Calculated properties

At the DFT (PBEsol) level, cubic BaTaO3 [Pm-3m] shows an a-axis lattice constant of 4.080 Å, a mass per unit volume of 8.952 g/cc and an average distance from each atom to its closest neighbor of 2.209 Å.